Simulation summary

single Rh adatom at an A-type step on Rh(111) with Ni in every other edge site by GGA-PBEsol (remark: the added element's arrangement is assumed) -> energy change for attachment to the step from the lower terrace, relative to the terrace site -1.191 eV
single Cu adatom at a close-packed step on Cu(100) with Bi in every other edge site by RPBE (remark: the adatom is metastable, as it's lower once it enters or rearranges the surface; the added element's arrangement is assumed) -> energy change for attachment to the step from the lower terrace, relative to the terrace site -0.253 eV
isolated Ru adatom at the A-type step (square microfacet) of Ru(0001), with every third edge site occupied by Ag by RPBE (remark: the adatom is metastable, as it's lower once it enters or rearranges the surface; the added element's arrangement is assumed) -> energy change for attachment to the step from the lower terrace, relative to the terrace site -0.883 eV
isolated Ni adatom at a close-packed step edge of Mo(110) by GGA-PBEsol -> energy change for attachment to the step from the lower terrace, relative to the terrace site -0.542 eV